| formula | case | theory | remark | result |
|---|---|---|---|---|
| Al on Hf's site near the interface of amorphous HfO2 on amorphous Al2O3 | 2.2 Å into the amorphous HfO2 from interface 2, at a site bonded to 6 O | HSE06 | one site in one model; involves a charge at which the stack's own anions bond to each other; not converged with the cell's size; this method missed its lab check | effective correlation energy U_eff at charge state 0 -0.40 eV |
| a Si vacancy near the interface of SiO2 on the polar faces of 4H-SiC (model 3) | 0.6 Å into the 4H-SiC from interface 1, the Si face, (0001), of 4H-SiC against SiO2, at a site bonded to 3 C + 1 O | HSE06 | one site in one model; includes a wider rearrangement of the stack; this method missed its lab check | effective correlation energy U_eff at charge state -2 0.86 eV; effective correlation energy U_eff at charge state -3 0.63 eV |
| vacant N site near the boundary between Al$_2$O$_3$ and Al$_{0.25}$Ga$_{0.75}$N(0001) | 0.9 Å into the Al0.25Ga0.75N from interface 2, the N face, (000-1), of Al0.25Ga0.75N against Al2O3, at a site bonded to 1 Al + 3 Ga | HSE06 | one site in one model; the defect moves or rebonds away from this site; includes a wider rearrangement of the stack; not converged with the cell's size; this method missed its lab check | effective correlation energy U_eff at charge state +2 -0.50 eV |
| interstitial H atom in the vicinity of the a-Y$_2$O$_3$/a-SiO$_2$ interface | 5.6 Å into the amorphous Y2O3 from interface 2, bonded to 1 O + 1 Y at charge +1, bonded to 4 Y at charge -2 | HISS | one site in one model; the H stays a proton, with its electrons on the stack's own atoms; its depth differs with its charge; the same calculation in HSE06 missed its lab check | effective correlation energy U_eff at charge state 0 -2.16 eV; effective correlation energy U_eff at charge state -1 3.80 eV |
| interstitial O near the SiO$_2$/Si$_{0.75}$Ge$_{0.25}$(001) interface, with Si$_{0.75}$Ge$_{0.25}$ strained to match Si | 0.8 Å into the Si0.75Ge0.25 from interface 2, bonded to 2 Si at charge 0, bonded to 2 Si at charge -2 | HSE06 | one site in one model; its rebonding leaves an atom further out short of a bond; this method missed its lab check | effective correlation energy U_eff at charge state -1 -3.92 eV |
| Mo vacancy near the interface of amorphous HfO$_2$ on monolayer MoS$_2$ | 3.1 Å into the monolayer MoS2 from interface 2, at a site bonded to 6 S | TASK | one site in one model; not converged with the cell's size; a broken-symmetry spin state; the same calculation in HSE06 missed its lab check | effective correlation energy U_eff at charge state +3 0.12 eV |
| O-vacancy defect near the interface of an amorphous La$_2$O$_3$ film on amorphous HfO$_2$ | 1.2 Å into the amorphous HfO2 from interface 2, at a site bonded to 3 Hf + 1 La | HISS | one site in one model; a lower structure may be missing; the same calculation in HSE06 missed its lab check | effective correlation energy U_eff at charge state +1 -0.24 eV |
| nitrogen substituting for oxygen near the interface of amorphous Al$_2$O$_3$ on amorphous InGa$_3$Zn$_2$O$_8$ | 0.7 Å into the amorphous Al2O3 from interface 1, at a site bonded to 3 Al | TASK | one site in one model; includes a wider rearrangement of the stack; not converged with the cell's size; its depth differs with its charge; the same calculation in HSE06 missed its lab check | effective correlation energy U_eff at charge state +2 0.66 eV |
| oxygen vacancy (V_O) in the vicinity of the SiO$_2$/Si(111) interface | 4.5 Å into the amorphous SiO2 from interface 1, at a site bonded to 2 Si | HSE06 | one site in one model; this method missed its lab check | effective correlation energy U_eff at charge state +1 -1.24 eV |
| nitrogen vacancy (V_N) in the vicinity of the Si$_3$N$_4$/Si(111) interface | 5.4 Å into the amorphous Si3N4 from interface 1, at a site bonded to 3 Si | HISS | one site in one model; the defect moves or rebonds away from this site; the same calculation in HSE06 missed its lab check | effective correlation energy U_eff at charge state 0 -1.32 eV |
| H interstitial close to the Ge(001)/Al$_2$O$_3$ interface | 7.0 Å into the Ge from interface 2, the lower (001) face of Ge against Al2O3, bonded to 2 Ge at charge +1, bonded to 1 Ge at charge -1 | TASK | one site in one model; the same calculation in HSE06 missed its lab check | effective correlation energy U_eff at charge state 0 -0.39 eV |
| O vacancy near the Al$_2$O$_3$/In-terminated InAs(001) interface | 4.5 Å into the amorphous Al2O3 from interface 2, the lower cation-terminated (001) face of InAs against Al2O3, at a site bonded to 3 Al | TASK | one site in one model; includes a wider rearrangement of the stack; a nearby site is lower; a lower state of another sort isn't counted; a lower structure may be missing; the same calculation in HSE06 missed its lab check | effective correlation energy U_eff at charge state +1 -2.48 eV |
| V_Si near the SiO$_2$/Si$_{0.5}$Ge$_{0.5}$(001) interface (Si$_{0.5}$Ge$_{0.5}$ strain-relaxed) | 4.9 Å into the Si0.5Ge0.5 from interface 2, at a site bonded to 2 Ge + 2 Si | r2SCAN | one site in one model; not converged with the cell's size; the same calculation in HSE06 missed its lab check | effective correlation energy U_eff at charge state +1 0.31 eV |
| Ga-vacancy defect near the interface of a pseudomorphically strained Al$_{0.25}$Ga$_{0.75}$N epilayer on GaN(0001) | 1.6 Å into the Al0.25Ga0.75N from interface 1, the Ga face, (0001), of GaN against Al0.25Ga0.75N, at a site bonded to 4 N | HISS | one site in one model; the defect moves or rebonds away from this site; a broken-symmetry spin state; the same calculation in HSE06 missed its lab check | effective correlation energy U_eff at charge state +2 -0.78 eV; effective correlation energy U_eff at charge state +1 0.86 eV |
| H interstitial close to the Si(001)/HfO$_2$ interface | 0.8 Å into the amorphous HfO2 from interface 2, the lower (001) face of Si against HfO2, bonded to 1 O at charge +1, bonded to 2 Hf at charge -1 | TASK | one site in one model; its rebonding leaves an atom further out short of a bond; its depth differs with its charge; the same calculation in HSE06 missed its lab check | effective correlation energy U_eff at charge state 0 -2.11 eV |
| interstitial O atom in the vicinity of the a-HfO$_2$/a-In$_2$O$_3$ interface | 5.0 Å into the amorphous In2O3 from interface 2, bonded to 2 In + 1 O at charge +2, bonded to 3 In at charge -2 | HISS | one site in one model; includes a wider rearrangement of the stack; the defect moves or rebonds away from this site; not converged with the cell's size; the same calculation in HSE06 missed its lab check | effective correlation energy U_eff at charge state -1 -1.20 eV |
| O vacancy near the interface of amorphous Al$_2$O$_3$ on monolayer MoS$_2$ | 3.8 Å into the amorphous Al2O3 from interface 2, at a site bonded to 3 Al | HISS | one site in one model; a nearby site is lower; a lower state of another sort isn't counted; not converged with the cell's size; a lower structure may be missing; the same calculation in HSE06 missed its lab check | effective correlation energy U_eff at charge state +1 0.52 eV |
| Sn substituting for Si near the interface of SiO$_2$ on Si$_3$N$_4$ | 1.2 Å into the amorphous SiO2 from interface 2, at a site bonded to 1 N + 3 O | TASK | one site in one model; the same calculation in HSE06 missed its lab check | effective correlation energy U_eff at charge state -1 0.50 eV |
| interstitial H near the interface of amorphous SiO2 on β-Ga2O3(010) | 0.0 Å into the β-Ga2O3 from interface 2, bonded to 1 O at charge +1, bonded to 1 Ga at charge -1 | r2SCAN | one site in one model; the H stays a proton, with its electrons on the stack's own atoms; the same calculation in HSE06 missed its lab check | effective correlation energy U_eff at charge state 0 -0.10 eV |
| Ga on As's site near the interface of Al2O3 on cation-terminated In0.5Ga0.5As(001) | 7.9 Å into the In0.5Ga0.5As from interface 2, the lower cation-terminated (001) face of In0.5Ga0.5As against Al2O3, at a site bonded to 2 Ga + 2 In | r2SCAN | one site in one model; not converged with the cell's size; the same calculation in HSE06 missed its lab check | effective correlation energy U_eff at charge state +1 0.23 eV |
| zinc substituting for hafnium near the interface of amorphous HfO$_2$ on amorphous InGaZn$_4$O$_7$ | 1.0 Å into the amorphous HfO2 from interface 2, at a site bonded to 7 O | HISS | one site in one model; involves a charge at which the stack's own anions bond to each other; not converged with the cell's size; the same calculation in HSE06 missed its lab check | effective correlation energy U_eff at charge state -1 -0.98 eV |
| near-interface V_Si at Al$_2$O$_3$/4H-SiC(0001) | 3.3 Å into the 4H-SiC from interface 1, the Si face, (0001), of 4H-SiC against Al2O3, at a site bonded to 4 C | TASK | one site in one model; the defect moves or rebonds away from this site; the same calculation in HSE06 missed its lab check | effective correlation energy U_eff at charge state +1 0.77 eV; effective correlation energy U_eff at charge state 0 -0.71 eV; effective correlation energy U_eff at charge state -1 0.71 eV |
| interstitial H near the interface of amorphous HfO2 on monolayer WS2 | 0.4 Å into the monolayer WS2 from interface 1, bonded to 1 O at charge +1, bonded to 1 Hf at charge -1 | r2SCAN+rVV10 | one site in one model; its depth differs with its charge; the same calculation in HSE06 missed its lab check | effective correlation energy U_eff at charge state 0 -3.27 eV |
| O vacancy near the interface of HfO$_2$/SiO$_2$ on Si(110) | 1.2 Å into the amorphous SiO2 from interface 1, the upper (110) face of Si against SiO2, at a site bonded to 2 Si | HISS | one site in one model; the defect moves or rebonds away from this site; a charge may be bound only by the small cell; the same calculation in HSE06 missed its lab check | effective correlation energy U_eff at charge state -1 0.28 eV |